DFT results

PET-OMat-S (machine-learned potential) run on InB3As2Sb2 in C2, no. 5 finished: transverse acoustic velocity v_T in polycrystalline form = 3.062 km s⁻¹, Debye characteristic temperature from elastic data = 375.3 K
MACE-MPA-0 (machine-learned potential) run on TaNb3Ni2 intermetallic in Fmm2, no. 42 finished: transverse acoustic velocity v_T in polycrystalline form = 2.282 km s⁻¹, Debye characteristic temperature from elastic data = 304.9 K
r2SCAN run on SiC (carborundum) in Pnnm, no. 58 finished: transverse acoustic velocity v_T in polycrystalline form = 7.542 km s⁻¹, Debye characteristic temperature from elastic data = 1117 K [measured: SiC (3C, F-43m): Debye temperature = 1200 K (quoted as acoustic-phonon Debye temperature, approximate); SiC (phase not stated): transverse speed of sound = 7220 m/s (ceramic, sintered plate, average of nine points, ultrasonic pulse-echo)]
PET-OMat-S (machine-learned potential) run on zirconium scandium carbide ZrSc5C3 in Cm, no. 8 finished: transverse acoustic velocity v_T in polycrystalline form = 3.535 km s⁻¹, Debye characteristic temperature from elastic data = 448.9 K
PET-OMat-S (machine-learned potential) run on Cs2CoRhS4 in Imm2 (remark: doubtful: it relaxed to a cell whose proportions differ from the given one's by over 8%) finished: transverse acoustic velocity v_T in polycrystalline form = 1.422 km s⁻¹, Debye characteristic temperature from elastic data = 154.0 K
PBEsol run on cadmium mercury zinc sulfide CdHgZn2S4 in Cm, no. 8 finished: transverse acoustic velocity v_T in polycrystalline form = 2.073 km s⁻¹, Debye characteristic temperature from elastic data = 247.7 K
PBEsol run on Ga3BP4 in P-4m2, no. 115 finished: transverse acoustic velocity v_T in polycrystalline form = 3.959 km s⁻¹, Debye characteristic temperature from elastic data = 501.2 K
vdW-DF-C09 run on aluminum iridium fluoride AlIrF6 in R-3, no. 148 finished: transverse acoustic velocity v_T in polycrystalline form = 2.702 km s⁻¹, Debye characteristic temperature from elastic data = 403.5 K